Calculated properties

At the r²SCAN level, Ra₂AcTaO₆ (#12) shows a density of 9.15 g/cm³, an energy above competing phases of -17 meV/atom and a cohesive energy of 6.42 eV/atom.
At the r²SCAN level, ZrNbAlC (#187) shows a density of 5.86 g/cm³, an energy above competing phases of 52 meV/atom, a cohesive energy of 6.50 eV/atom and a states at Fermi level of 0.37 per eV per atom.
At the r2SCAN+rVV10 level, Bi₃SnO₇ (#1) (spin polarization neglected) shows a density of 8.79 g/cm³ and a cohesive energy of 4.28 eV/atom.
According to r²SCAN, LaReCN2 (P4/mmm) has a density of 9.59 g/cm³, an energy above competing phases of 439 meV/atom, a cohesive energy of 6.14 eV/atom and a states at Fermi level of 0.34 per eV per atom.
At the PBEsol level, CaVB₄ (#191) shows a density of 3.92 g/cm³ and a states at Fermi level of 0.41 per eV per atom.
At the r²SCAN level, KSnH₃ (#160) shows a density of 2.57 g/cm³ and a cohesive energy of 2.27 eV/atom.
At the r²SCAN level, Y₅PdTe₄ (#63) (spin polarization neglected) shows a density of 6.30 g/cm³, a cohesive energy of 4.78 eV/atom and a states at Fermi level of 0.58 per eV per atom.
According to r²SCAN, Mg₂CoCuAl₄ (#38) has a density of 3.66 g/cm³, an energy above competing phases of 71 meV/atom, a cohesive energy of 3.50 eV/atom and a states at Fermi level of 0.33 per eV per atom.